Calculated properties

According to DFT-r2SCAN, Sc3IrIn5 (P-62m, hexagonal) has a net magnetic moment of 0.00 μB/atom.
According to DFT-r2SCAN, a (001)-oriented surface of KLiCe2O5 (I4/mcm, tetragonal) (remark: may be polar) has a surface energy of 1.79 J/m2.
According to DFT-r2SCAN, Nb2Co2AlSb (P-4m2, tetragonal) has a bulk modulus of 173 GPa.
According to DFT-r2SCAN, TaNiPd4Au4 (Amm2, orthorhombic) has a shear modulus of 44 GPa and a Young's modulus of 121 GPa.
According to DFT-r2SCAN, a (110)-oriented surface of BiMgSbO6 (P4_2nm, tetragonal) has a surface energy of 1.17 J/m2.
According to r²SCAN+rVV10, Li2Ca9Sn3O4 (Cmmm, orthorhombic) has a density of 3.53 g/cm³, an energy above competing phases of 69 meV/atom, a cohesive energy of 4.32 eV/atom and a states at Fermi level of 0.04 per eV per atom.
According to DFT-r2SCAN, a (110)-oriented surface of PtCd4 (Im-3m, cubic) has a surface energy of 0.88 J/m2.
According to DFT-r2SCAN, a (0001)-oriented surface of Ni2Ga2Al (P-3m1, trigonal) (spin-unpolarized) has a work function of 4.63 eV.
At the DFT-r2SCAN level, MnAl2Ge (Cmcm, orthorhombic) shows a shear modulus of 73 GPa and a Young's modulus of 177 GPa.
According to G₀W₀@r²SCAN (with r²SCAN's spin-orbit coupling added), Ca3GaAs3 (Pnma, orthorhombic) has a theoretical least direct gap by G0W0 with spin-orbit coupling of 1.27 eV and a theoretical excess of the least direct gap over the band gap by G0W0 with spin-orbit coupling of 0.00 eV.
At the DFT-r2SCAN level, Hg3InAsSF4 (P3m1) shows a density of 6.92 g/cm³, an energy above competing phases of 57 meV/atom and a cohesive energy of 2.73 eV/atom.
At the r²SCAN, from the Fermi surface level, Fe4GaAl5 (Pmmm) shows a mean plasma frequency of 2.22 eV.
At the DFT-r2SCAN level, Nb8W5Ir3 (Pmmm) shows a density of 13.95 g/cm³, an energy above competing phases of 60 meV/atom, a cohesive energy of 7.32 eV/atom and a states at Fermi level of 0.62 per eV per atom.
At the DFT-r2SCAN level, a neutral O-site vacancy in layered perovskite strontium pyroniobate (Cmc2_1, orthorhombic) (O-rich growth conditions) shows a formation energy of 5.82 eV.
According to DFT-r2SCAN, Sc2FeGe2 (C2/m, monoclinic) has a density of 5.53 g/cm³, an energy above competing phases of 38 meV/atom, a cohesive energy of 4.77 eV/atom and a states at Fermi level of 0.39 per eV per atom.
According to DFT-r2SCAN, NaCu3Ti4O12 (Im-3) has a largest atomic moment of 0.64 μB and a size of the spin polarisation at Fermi level of 0.00 %.
According to GW (G₀W₀@r²SCAN), Tl4CaTe3 (I4/mcm, tetragonal) (start: r²SCAN) has a theoretical band gap of 0.74 eV.
According to r²SCAN+U+rVV10, MnCrHfO7 (P-31c, trigonal) has a shear modulus of 44 GPa and a Young's modulus of 107 GPa.
According to G₀W₀@r²SCAN (with r²SCAN's spin-orbit coupling added), Rb2HgCd2Te4 (Ibam, orthorhombic) has a theoretical least direct gap by G0W0 with spin-orbit coupling of 2.18 eV and a theoretical excess of the least direct gap over the band gap by G0W0 with spin-orbit coupling of 0.00 eV.
At the DFT-HSE06 level, orthorhombic-I hafnium(IV) oxide shows a theoretical band gap of 5.96 eV. In the lab, HfO2 (phase not stated) shows a band gap of 5.68 eV.
At the DFT-HSE06 level, half-Heusler ZrRuTe shows a theoretical band gap of 1.75 eV.
According to DFT-r2SCAN, Li4GaAl3O8 (C2, monoclinic) has a bulk modulus of 99 GPa.
At the r²SCAN+U level, Ac4Co3WO12 (P21/c) shows a shear modulus of 57 GPa and a Young's modulus of 149 GPa.
At the DFT-r2SCAN level, KLiGeAs2 (I-4m2, tetragonal) shows a shear modulus of 18 GPa and a Young's modulus of 45 GPa.